Computed values

1. Li2C2(101) slab (space group Immm): r²SCAN ionization energy 5.7 eV
2. Cu2SrS2(100) slab (space group I4_1/amd): r²SCAN ionization energy 4.6 eV